Calculated properties

cubic CsKBi2O6 (space group Fm-3m, #225)
functional: r2SCAN+D4
density of states within about 0.4 eV of the Fermi level: 0.302 states/eV per atom

trigonal VPt3Se8 (space group P-3m1, #164), two-dimensional (2D) nanosheet, 1-layer
functional: DFT (LDA)
density of states within about 0.2 eV of the Fermi level: 0.311 states/eV per atom
spin polarisation near the Fermi level: 79.69 %
largest spin moment on one atom: 1.306 μB

monoclinic In6Se5S (space group Cm, #8), two-dimensional (2D) nanosheet, 2 ML
functional: RPBE
remark: doubtful
electron affinity: 4.49 eV

Hf2TiSnS8, two-dimensional (2D) nanosheet
functional: HSEsol
ionization potential: 6.90 eV